compound  symmetry  theory  remark  highest phonon wavenumber at q = 0 (without LO–TO splitting) [cm⁻¹]
Zn3Pd2Mg  P6/mmm, No. 191  DFT (LDA)  without LO-TO splitting  340